Formula; Symmetry; Theory; Remark; Result
Ag2 Ca1 Ge2; I4/mmm, no. 139; PBEsol; not checked against measurements; "a-axis Drude plasma energy squared 24.7 eV²; cc component of the squared intraband plasma frequency, (ħω_p,cc)² 40.4 eV²"
beta′-AgZn; Pm-3m, no. 221; RPBE; not checked against measurements; squared intraband plasma frequency in energy units, ħ²ω_p² 84.1 eV²
P1 Pd5 Zn1; P4/mmm, no. 123; RPBE; not checked against measurements; "a-axis Drude plasma energy squared 17.4 eV²; cc component of the squared intraband plasma frequency, (ħω_p,cc)² 21.8 eV²"
Ga1 Li2 Rh1; F-43m, no. 216; PBEsol; not checked against measurements; squared intraband plasma frequency in energy units, ħ²ω_p² 43.1 eV²
rock salt HfN; -; RPBE; not checked against measurements; squared intraband plasma frequency in energy units, ħ²ω_p² 80.1 eV²
CaRh2Ge2; I4/mmm; r²SCAN+SOC; not checked against measurements; "a-axis Drude plasma energy squared 14.5 eV²; cc component of the squared intraband plasma frequency, (ħω_p,cc)² 27.1 eV²"
LiAg2Al; Fm-3m; r²SCAN; not checked against measurements; squared intraband plasma frequency in energy units, ħ²ω_p² 73.1 eV²
L12 ScIr3; Pm-3m; r²SCAN; not checked against measurements; squared intraband plasma frequency in energy units, ħ²ω_p² 41.6 eV²
In1 Ru1 Sc2; P4/mmm, no. 123; r²SCAN+SOC; not checked against measurements; "a-axis Drude plasma energy squared 13.4 eV²; cc component of the squared intraband plasma frequency, (ħω_p,cc)² 28.1 eV²"
Ir1 Zr1; Cmcm, no. 63; r²SCAN; not checked against measurements; "a-axis Drude plasma energy squared 34.2 eV²; b-axis Drude plasma energy squared 5.80 eV²; cc component of the squared intraband plasma frequency, (ħω_p,cc)² 14.6 eV²"
NiCuSb2; P-3m1; PBEsol; not checked against measurements; "a-axis Drude plasma energy squared 46.0 eV²; cc component of the squared intraband plasma frequency, (ħω_p,cc)² 28.2 eV²"
LuRh3B2; P6/mmm; PBEsol; not checked against measurements; "a-axis Drude plasma energy squared 7.45 eV²; cc component of the squared intraband plasma frequency, (ħω_p,cc)² 58.1 eV²"
Al3 Zr4; P6/mmm, no. 191; RPBE; not checked against measurements; "a-axis Drude plasma energy squared 9.86 eV²; cc component of the squared intraband plasma frequency, (ħω_p,cc)² 22.4 eV²"
LiRhAl2; Fm-3m; PBEsol; not checked against measurements; squared intraband plasma frequency in energy units, ħ²ω_p² 51.7 eV²
Au2 Ga1 Mg1; P6₃/mmc, no. 194; RPBE; not checked against measurements; "a-axis Drude plasma energy squared 49.1 eV²; cc component of the squared intraband plasma frequency, (ħω_p,cc)² 14.4 eV²"
Rh2Si; Pnma; r²SCAN+SOC; not checked against measurements; "a-axis Drude plasma energy squared 7.88 eV²; b-axis Drude plasma energy squared 7.42 eV²; cc component of the squared intraband plasma frequency, (ħω_p,cc)² 10.3 eV²"